Calculated properties

* Zn2SeTe, two-dimensional structure: PBE near-Fermi-level density of states (DOS, window half-width ≈ 0.2 eV) 0.274 states/eV per atom
* MnMgSSe (space group Pmm2, No. 25): PW91+U (remark: not the ground state) V/N 25 Å3/atom
* δ2-MoN, uniaxial [1-100] strain of +1.5%: PBE average strain perpendicular to the loading direction -0.365 %
* MoWSeTe2S (space group P3m1, No. 156), +1% (0001) biaxial strain: PBEsol calculated minimum vertical band gap 0.727 eV
* AgNaCl2 (space group P-3m1, No. 164): PW91 me* 0.41 m_0
* Sb2Te3 (space group R-3m, No. 166), +1% (0001) biaxial strain: optB88-vdW energy relative to the unstrained structure 1.298 meV atom⁻¹, mean in-plane stress (negative in compression) 0.599 GPa
* TaSi5C6 (space group P3m1, No. 156): optB86b-vdW (remark: doubtful: it includes the strain energy of another functional's geometry) E_f -0.1 eV atom⁻¹
* ZnSnO3 (space group R32), at 2.5 GPa: LDA+U harmonic average of the effective mass of holes over crystal directions 1.708 m_0
* La2OSe2 (space group P21/c, No. 14), +1.6% (001) biaxial strain: PBEsol cell length a 9.023 Å, lattice constant b 7.513 Å, cell parameter along the c axis 7.270 Å, ρ 6.176 g/cm3, mean nearest-neighbour distance 2.635 Å, shortest center-to-vertex distance in the La coordination polyhedron 2.393 Å
* W4VGe3Si7 (space group Cm, No. 8), -1.2% (100) biaxial strain: PBEsol longest W bond length in the first coordination shell 2.776 Å, εzz (z normal to the (100) plane) 0.429 %
* Li2SrHfGe2 (space group P-62m), -2.4% uniaxial strain along [11-20]: PBE V/N 20 Å3/atom
* GeSiCSn (space group Pm): PBEsol calculated E_gap 0.0 eV